Calculated properties

| Crystal | Symmetry | Method | Remark | Result |
|---|---|---|---|---|
| Sr4As2O | I4/mmm | DFT (PBEsol) | without LO-TO splitting | highest-frequency Γ mode without LO–TO splitting 353 cm^-1 |
| protactinium diantimonide | P4/nmm | r2SCAN+rVV10 | the magnetic order is undecided | magnetization M 0.00 μB/atom |
| ScTi3N4 | Cmmm | r2SCAN, with independent particles | - | film extinction coefficient at 193 nm 1.89; film n at 193 nm 2.35 |
| zinc diazide | P2_1/c | HSE06 hybrid DFT | - | calculated minimum vertical gap between the valence and conduction bands 5.29 eV |
| Cu2ZnSiTe4 | I-4 | r2SCAN meta-GGA | - | formation energy per atom -0.23 eV/atom |
| alpha-gallium orthoarsenate | - | r2SCAN meta-GGA | - | magnetization M 0.00 μB/atom |
| ZnGeAsP | Cc | r2SCAN meta-GGA | - | calculated minimum vertical gap between the valence and conduction bands 1.22 eV |
| HoCd3Pb | Cmmm | r2SCAN, with independent particles | - | film extinction coefficient at 193 nm 1.89; film n at 193 nm 0.71 |
| NbNi2Al5 | I4/mmm | phonons alone in r2SCAN, at 300 K | - | electron MFP at room temperature (r²SCAN, incl. SOC correction if any) 11.4 nm; phonon-limited electrical resistivity at room temperature (r2SCAN, including any spin-orbit correction) 16.68 uOhm cm |
| Pb4SnTeS4 | R3m | HSE06 hybrid DFT | - | calculated E_gap 0.68 eV |
| Y3C | Immm | r2SCAN with the coupling to phonons | - | Sommerfeld coefficient γ (r2SCAN, SOC-corrected where applicable) 21.10 mJ/(mol K²) |
| BaPd5Sn3 | Cmcm | r2SCAN meta-GGA | - | r2SCAN electron-phonon resistivity at room temperature in the lowest-resistivity direction 33.44 uOhm cm |
| NaCuGe | I4/mmm | PBEsol, harmonic | - | lowest Γ-point optical phonon frequency (PBEsol, negative if imaginary) 60 cm^-1; highest Γ-point phonon frequency without LO-TO splitting (PBEsol) 250 cm^-1; ω_max (PBEsol phonons) 274 cm^-1 |
| CdIn4Sb4Se | R3m | r2SCAN meta-GGA | - | mean atomic volume 34.1 A^3/atom |
| Ba4Au3Si20 | Pm-3n | r2SCAN meta-GGA | - | magnetization M 0.00 μB/atom |
| barium triselenide | P-42_1m | a calculation of effective masses (r2SCAN on HSE06's structure, without spin-orbit coupling) | - | energy separation to the next band at the valence band maximum 0.00 eV |